Calculations on Ge on Zn's site with added H near the interface of amorphous Al2O3 on amorphous InGaZn4O7 (2.3 Å into the amorphous InGaZn4O7 from interface 1) with r²SCAN (remark: one site in one model; its depth differs with its charge; not checked against measurements) yield an E_b(H) referenced to H interstitial 6.9 Å inside a-InGaZn4O7, bound > 0, E_F = E_V of a-InGaZn4O7 of -1.18 eV, a binding energy of H relative to interstitial H at 6.9 Å into the amorphous InGaZn4O7, positive for bound, E_F at the a-InGaZn4O7 midgap of -1.18 eV and a H binding energy relative to interstitial H 6.9 Å into a-InGaZn4O7, positive if bound, E_F at the CBM of a-InGaZn4O7 of -1.18 eV.